Formula, Case, Theory, Remark, Result
amorphous InGaZnO4 cooled from the melt at 3 K/ps, "O atom (bonded to 1 In and 3 Zn; 3.30 Å from the defect) at an O vacancy (charge 0; the missing O was bonded to 1 Ga and 3 Zn; nearest metals Ga at 1.6 Å, Zn at 1.8 Å, Zn at 1.8 Å, Zn at 3.1 Å and Ga at 3.4 Å)", HSE06 on r2SCAN geometries, such values missed their lab check; a learned potential made the glass, quadrupole coupling C_Q of ¹⁷O 2.28 MHz
amorphous Ga-Zn oxide (Ga:Zn = 5:1), "O atom (bonded to 3 Ga; 3.77 Å from the defect) at an O vacancy holding two H (charge 0; as two H on metals; the missing O was bonded to 2 Ga and 2 Zn; nearest metals Zn at 1.8 Å, Ga at 2.0 Å, Ga at 2.1 Å, Zn at 2.3 Å and Ga at 3.3 Å)", r²SCAN, such values missed their lab check; a learned potential made the glass, quadrupole coupling C_Q of ¹⁷O 4.77 MHz; field-gradient asymmetry η 0.28